First-principles data

m-HfO<sub>2</sub>, N<sub>O</sub>-N<sub>O</sub> associate, on the O site with 4 Hf neighbours at a mean 2.20 Å and the O site with 4 Hf neighbours at a mean 2.20 Å, net spin 1 μB at charge -1 and 0 μB at charge -2, in a metastable form at charge -2 | DD-r²SCAN (remark: one charge is never the lowest (negative U); the pair isn't bound at some charges; the host also self-traps holes; such values missed their lab check) | 0 K emission peak width (FWHM) for capture of a VBM hole by the -2 charge state: 0.48 eV
α-Al<sub>2</sub>O<sub>3</sub>, Ag<sub>i</sub> defect, net spin 1 μB at charge 0 and 0 μB at charge -1, in a metastable form at charge 0 | HISS (remark: one charge is never the lowest (negative U); such values missed their lab check) | 0 K emission peak width (FWHM) for capture of a VBM hole by the -1 charge state: 0.65 eV